First-principles data

compound  system  functional  remark  surface energy per unit area (mean of both faces, relative to the crystal and free H2O at 0 K) [J/m^2]  adsorption energy per H2O relative to the bare film (negative if favorable) [eV]
unsupported (010) nanosheet comprising 6 cationic layers of antipolar Pbca-HfO2  indexed on a 10.0 × 5.2 × 5.0 Å cell, with 5 H2O taken up on each face per 50 Å² cell  PBEsol on r2SCAN+rVV10 geometries  the same calculation in r2SCAN+rVV10 missed its lab check  -0.32  -1.340